Computed values

crystal	symmetry	system	theory	remark	result
w-AlN	-	molybdenum on the aluminum site, net spin 3 μB at charge 0 and 4 μB at charge -1, in a metastable form at charge 0	r2SCAN	such energies were too low in their lab check	vertical emission energy for radiative electron capture at charge state 0 0.43 eV; vertical optical transition energy for electron ionization at q = -1 1.85 eV; vertical emission energy for radiative capture of a hole by the defect in charge state -1 3.06 eV; vertical optical transition energy for hole ionization at q = 0 4.48 eV
second transition state in the aqueous cleavage of the Si-Ge bond of Si(OH)2-Ge on an edge of a ten-atom cage cut from silicon and capped with H, as on a (100) face, with Si elsewhere (a cluster model of SiGe) by water	-	3 further explicit waters, in pure water, associative path; at this point: Si-Ge breaks and H transfer	ωB97M-V/SMD//B3LYP-D4	-	Wiberg bond index of the Si–Ge bond to the leaving group 0.12; IAO partial charge of the central Si 1.51 e; q_IAO(leaving Ge) -0.50 e
As_Ti in Ti5Si3(0001) (Si/Ti-terminated, site depth 5.1 Å)	-	As relaxes off the site	RPBE on rescaled rev-vdW-DF2 geometries	the same calculation in rev-vdW-DF2 missed its lab check on pure metals	ΔE for host + AsH3(g) → host with As in place of one Ti + 3/2 H2(g) + Ti(s) 1.49 eV
α-quartz SiO2	P3221	Al on Si's site next to Al on Si's site, in its lowest form at each charge	DD-r2SCAN	the supercell may bias an open shell's anisotropy; not checked against measurements	strain derivative of the defect formation energy, dE_f/dε, for biaxial tension in the (001) plane, q = +1, EF at the VBM -114 meV/%; dE_f/dε for uniaxial stress ∥ [100] (ε > 0 in tension, q = +1, EF = E_VBM, min. over orientations) -73 meV/%; formation energy change per unit tensile strain under [100] uniaxial stress, highest value over orientations, q = +1, EF at the valence band maximum -1 meV/%
three-coordinated Si defect (2 × Si, 1 × O neighbors) near the interface of Si(001) with Al2O3	-	0.6 Å into the Si from interface 1, the upper (001) face of Si against Al2O3, total charge -1, reaction: Si-H + H in a bond of the channel → bare Si + H2	HSE06	one path at one site in one model; the bonds that change differ from those named; this method missed its lab check	energy of the initial state relative to the neutral dangling bond alone, H2 in the gas and an electron at the conduction edge of Si -0.12 eV; energy of the transition state relative to the neutral dangling bond alone, H2 in the gas and an electron at the conduction edge of Si 1.05 eV; energy of the final state relative to the neutral dangling bond alone, H2 in the gas and an electron at the conduction edge of Si 0.01 eV
HF2⁻-mediated Si–N bond scission in the SiCN model cluster SiF3-NHCH3 in water	-	3 further explicit waters, etchant at 1 mol/L, associative path	ωB97M-V/C-PCM//B3LYP-D4	this method missed its lab check	G_rel of the reactant complex (RC) at 25 °C, with the infinitely separated reactants set to zero 32.4 kJ mol⁻¹; ΔG(INT1, adduct) at 25 °C relative to separated reactants -15.6 kJ mol⁻¹; free energy of the second transition state (2 hydrogen transfers) with respect to the isolated reactants at 25 °C 1.1 kJ mol⁻¹; free energy of intermediate 2 (an adduct) with respect to the isolated reactants at 25 °C -42.9 kJ mol⁻¹; free-energy change at 25 °C on going from the isolated reactants to the third transition state (formation of the Si-F bond) -29.2 kJ mol⁻¹; ΔG(separated reactants → adduct IM3) at 25 °C -104.6 kJ mol⁻¹
V_Ga near the interface of SiO2 with the (1-100) face of GaN	-	3.4 Å into the GaN from interface 2, at a site bonded to 4 N	HSE06	one site in one model; the defect moves or rebonds away from this site; this method missed its lab check; includes rebonding	vertical transition level relative to the valence band maximum of GaN, q = +3 → +2 2.28 eV; relaxation energy after the vertical transition from charge +3 to +2 1.39 eV; vertical transition level relative to the valence band maximum of GaN, q = +2 → +3 0.05 eV; relaxation energy after the vertical transition from charge +2 to +3 0.84 eV; mass-weighted structural difference between the equilibrium geometries in charge states +3 and +2 15.1 amu^½ Å
amorphous ternary oxide containing indium and gallium in a mole ratio of 1 to 5	-	O atom (of a hydroxyl; neighbours Ga at 1.96 Å (which has 5 O), Ga at 2.20 Å (6 O), In at 2.34 Å (4 O); H at 0.970 Å; 0.97 Å from the defect) at interstitial H (charge -1; as a hydroxyl; nearest metals Ga at 2.3 Å, Ga at 2.7 Å, Ga at 2.7 Å, Ga at 2.7 Å and In at 2.8 Å)	LAK ΔSCF on r2SCAN geometries	a learned potential made the glass; metals trap two of the electrons, and in HSE06 such forms are almost never as stable as charge +1; includes a lasting rearrangement of the glass; without the cell's charged background, about 0.2 eV higher per unit of positive charge	O 1s XPS binding energy shift vs. the mean over O atoms in the defect-free film 1.13 eV
hexagonal Ti	P63/mmc, no. 194	Pd_i diffusion	optB86b-vdW on r2SCAN geometries	not checked against measurements; a lower path may be missing	solution energy at the highest saddle point, relative to bulk Pd 1.56 eV
decomposition of adsorbed Ir(Me-amd)(CO)2 into Ir(CH3NC(CH3)NCH2)(CO)2* plus H* on iridium ((111) facet) preloaded with 11.2 Al per square nanometre	-	1.61 nm² cell, Me-amd: N,N'-dimethylacetamidinate	harmonic transition-state theory on optB88-vdW//rev-vdW-DF2	the same calculation in rev-vdW-DF2 missed its lab check on clean surfaces' barriers; the surface itself rearranges; an adsorbed state may be short-lived; the barrier may be far too high, as the path may not begin at the reactant's lowest pose; the search may have missed a lower arrangement of the layer; only an estimate, as no saddle converged; may be too fast, as any rise to the separated fragments isn't counted	200 °C forward rate constant, log10(k/s⁻¹) -0.5; 300 °C forward rate constant, log10(k/s⁻¹) 1.9; 400 °C forward rate constant, log10(k/s⁻¹) 3.6
amorphous ternary oxide containing indium and gallium in a mole ratio of 2 to 1	-	O atom (bonded to 3 In; 3.31 Å from the defect) at an O vacancy (charge 0; the missing O was bonded to 1 In and 2 Ga; nearest metals Ga at 1.5 Å, In at 2.1 Å, Ga at 2.1 Å, In at 3.0 Å and In at 3.5 Å)	LAK on r2SCAN geometries	such values missed their lab check; a learned potential made the glass	¹⁷O quadrupole coupling C_Q (eQV_zz/h) 3.82 MHz
gas-phase dissociative electron attachment e⁻ + Pd(NH2)(hfac) → Pd(NH2)⁻ + hfac	-	hfac: hexafluoroacetylacetonato	B2GP-PLYP-D3(BJ)//ωB97X-D3(BJ)	not checked against measurements	0 K thermochemical threshold energy 2.03 eV
an interstitial O2 molecule in amorphous InGaZnO4	-	-	r2SCAN	a learned potential made the glass; not checked against measurements; it may sooner change its charge at most sites; a lower hop is often missed; one hop doesn't show how mobile it is; the sites that gave a value needn't be typical	spread (1σ) over sites adjacent to voids in the lowest barrier for an elementary O2 diffusion step at charge 0 0.80 eV
amorphous In-Zn oxide (In:Zn = 2:1)	-	O atom (bonded to 1 In and 3 Zn; 2.59 Å from the defect) at interstitial H (charge -1; as H on metal; nearest metals In at 1.8 Å, Zn at 2.2 Å, Zn at 2.5 Å, In at 2.7 Å and In at 3.0 Å)	HSE06 on r2SCAN geometries	such values missed their lab check; a learned potential made the glass; usually not the lowest form at this charge; includes a lasting rearrangement of the glass	¹⁷O quadrupole coupling C_Q (eQV_zz/h) 1.77 MHz
gas-phase oxidative addition of H2S to W(CO)5 to form WH(SH)(CO)5	-	-	ωB97X-D3(BJ)	-	entropy of the singlet transition state relative to the separated reactants at 298 K and 1 bar -137.3 J/(mol K); ΔZPE‡ (singlet, relative to separated reactants) -0.5 kJ mol⁻¹
reaction Co(EtCp)* + H* → Co* + EtCpH* on Co/Si-terminated CoSi2(110)	-	EtCpH: 1-ethylcyclopentadiene	rev-vdW-DF2	this method puts whole depositions too far uphill	ΔE_rxn (species adsorbed separately) -0.58 eV